CoSn2 (space group I4/mcm), (100) surface, 6.3 Å film / r²SCAN+rVV10 / surface energy γ 0.93 J/m²
Sr-Au-In compound SrAu2In (space group P63/mmc), (10-10) face, 4.1 Å slab / DFT (PBEsol) / surface energy γ 0.93 J/m²
Ti-Au compound Ti3Au4 (space group I4/mmm), (100) face, 6.7 Å slab / DFT (PBEsol) / surface energy γ 2.08 J/m²
Bi2AsS2 (space group C2/m), (010) face, 6.1 Å slab / hybrid DFT (HSE06) / surface energy γ 0.53 J/m²